r²SCAN+rVV10 gives a surface O atom (bonded to H and Ta, and to Ta of the adsorbate; 2.2 Å below the adsorbate-free surface's top heavy atom) beside the adsorbed product of the step O-H* + Ta(NtBu)(NEt2)3 → O-Ta(NtBu)(NEt2)2* + HNEt2 on Ta2O5 (amorphous, 4.7 surface OH per nm²) (coverage 0.79 per nm²) (remark: one small patch, and a learned potential made the glass; the surface is metastable, as it has a lower form; the product may have lower forms) a bond length O-H of 0.97 Å, a bond length O-Ta of 2.10 Å and a bond length O-Ta (to the adsorbate) of 2.16 Å.
r²SCAN+rVV10 gives a surface O atom (bonded to H and Si, and to W of the adsorbate; donating an H bond to O; 0.2 Å below the adsorbate-free surface's top heavy atom) beside intact adsorbed WCl5 on α-cristobalite SiO2(101) with 4.9 single silanols per nm² (coverage 0.61 per nm²) a bond length O-H of 0.99 Å, a bond length O-Si of 1.68 Å, a bond length O-W (to the adsorbate) of 2.24 Å and a hydrogen-bond length from H to its acceptor (donated to O) of 1.98 Å.
r²SCAN+rVV10 predicts that a surface O atom (bonded to H and Hf, and to Zn of the adsorbate; donating an H bond to O; 0.1 Å below the adsorbate-free surface's top heavy atom) beside the adsorbed product of the step O-H* + ZnEt2 → O-ZnEt* + C2H6 on HfO2 (amorphous, 6.7 surface OH per nm²) (coverage 0.84 per nm²) (remark: one small patch, and a learned potential made the glass; the product may have lower forms) has a bond length O-H of 0.98 Å, a bond length O-Hf of 2.10 Å, a bond length O-Zn (to the adsorbate) of 2.00 Å and a hydrogen-bond length from H to its acceptor (donated to O) of 1.86 Å.
r²SCAN+rVV10 predicts that an O atom (in C4H13N2OTi; bonded to H and Ti; donating an H bond to O) of the adsorbed product of the step O-Ti(NMe2)3* + H2O → O-Ti(NMe2)2(OH)* + HNMe2 (earlier: Ti(NMe2)4 binds at O-H and loses NMe2 as HNMe2) on InGaZnO4 (amorphous, 6.9 surface OH per nm²) (coverage 0.86 per nm²) (remark: one small patch, and a learned potential made the glass; the surface is metastable, as it has a lower form; the product may have lower forms) has a bond length O-H of 0.97 Å, a bond length O-Ti of 1.85 Å, a hydrogen-bond length from H to its acceptor (donated to O) of 2.16 Å and a height above the adsorbate-free surface's top heavy atom of 0.7 Å.
r²SCAN+rVV10 gives a surface O atom (bonded to H and 2 La, and to Zr of the adsorbate; level with the adsorbate-free surface's top heavy atom) beside the adsorbed product of the step O-H* + O-Zr(NMe2)3* → (O)2Zr(NMe2)2* + HNMe2 (earlier: Zr(NMe2)4 binds at O-H and loses NMe2 as HNMe2) on hydroxylated hexagonal La2O3(0001), with 10.0 OH per nm² (coverage 0.83 per nm²) (remark: one of several forms of this termination; the surface is metastable, as it has a lower form; the product may have lower forms) a bond length O-H of 0.96 Å, a shortest bond length O-La of 2.54 Å, a longest bond length O-La of 2.56 Å and a bond length O-Zr (to the adsorbate) of 2.26 Å.
r2SCAN gives O on P's site next to interstitial H in zinc-blende GaP (F-43m) (charge +2, Cs symmetry) a bond length O-H (at the defect, 64-site cell, one k-point) of 0.973 Å and a net spin moment of 0 μB.
r²SCAN+rVV10 predicts that a surface O atom (bonded to H and Zn, and to Cl of the adsorbate; donating an H bond to O; 0.5 Å above the adsorbate-free surface's top heavy atom) beside intact adsorbed ClF3 on hydroxylated (0001) surface of wurtzite ZnO with 5.6 bridging OH groups per nm² (coverage 0.92 per nm²) (remark: the slab has an unscreened polarization field; partly dissociated, with a bond stretched by over 18%; at best metastable, as a reacted form is lower; a bond of the surface opens) has a bond length O-H of 1.03 Å, a bond length O-Zn of 2.08 Å, a bond length O-Cl (to the adsorbate) of 1.79 Å and a hydrogen-bond length from H to its acceptor (donated to O) of 1.55 Å.
r²SCAN+rVV10 gives an O atom (in HO2; bonded to H and O; accepting an H bond from O, donating an H bond to N) of the adsorbed product of the step NH2* + H2O2 → OOH* + NH3 on amorphous Si2N2O with 1.7 NH2, 3.4 OH and 3.4 NH per nm² (coverage 0.85 per nm²) (remark: one small patch, and a learned potential made the glass; the surface is metastable, as it has a lower form; the product may have lower forms) a bond length O-H of 0.99 Å, a bond length O-O of 1.47 Å, a hydrogen-bond length from H to its acceptor (accepted from O) of 2.07 Å, a hydrogen-bond length from H to its acceptor (donated to N) of 1.92 Å and a height above the adsorbate-free surface's top heavy atom of 0.3 Å.
r²SCAN+rVV10 predicts that a surface O atom (bonded to H and Al, and to Hf of the adsorbate; donating an H bond to O; 0.6 Å below the adsorbate-free surface's top heavy atom) beside intact adsorbed Hf(MeCp)2Me(OMe) on Al2O3 (amorphous, 7.2 surface OH per nm²) (coverage 0.45 per nm²) (remark: one small patch, and a learned potential made the glass; the surface is metastable, as it has a lower form; a bond of the surface opens) has a bond length O-H of 0.96 Å, a bond length O-Al of 1.81 Å, a bond length O-Hf (to the adsorbate) of 2.22 Å and a hydrogen-bond length from H to its acceptor (donated to O) of 2.08 Å.
r²SCAN+rVV10 predicts that a surface O atom (bonded to H and 2 Ti; 1.2 Å below the adsorbate-free surface's top heavy atom) beside intact adsorbed MoF6 on hydroxylated (001) surface of anatase TiO2 with 4.7 terminal OH groups per nm² (coverage 0.78 per nm²) (remark: the real surface's full reconstruction is left out; at best metastable, as a reacted form is lower) has a bond length O-H of 0.98 Å, a shortest bond length O-Ti of 1.89 Å and a longest bond length O-Ti of 2.12 Å.
r²SCAN+rVV10 predicts that an O atom (bonded to H and C, and to Ir of the surface) of intact adsorbed tBuOH on bare Ir(111) (coverage 0.98 per nm²) has a bond length O-H of 0.97 Å, a bond length O-C of 1.48 Å, a bond length O-Ir (to the surface) of 2.24 Å and a height above the adsorbate-free surface's top heavy atom of 2.3 Å.